Simulation summary

Within DFT-LDA, neutral antisite P on the As sublattice (site 2 of 3) in Al5As3GaP3 [P3m1, trigonal] (48-atom supercell, referenced to the pure elements) (remark: doubtful: it includes the strain energy of another functional's geometry) is found to have a defect formation energy of -0.15 eV. Within DFT (PBE), neutral antisite Te on the Bi sublattice in a sheet of BiSbTe3 (35-atom supercell, referenced to the pure elements) is found to have a defect formation energy of 1.33 eV.